DFT results

We ran DFT-HSE06 on a N substitutional adjacent to a Bi substitutional in diamond-cubic Ge in Fd-3m, no. 227 (at the measured lattice, charge 0, C3v symmetry) and found that its average N–Ge bond length (3 bonds of the defect N, 64-site supercell, single k-point) is 1.952 Å.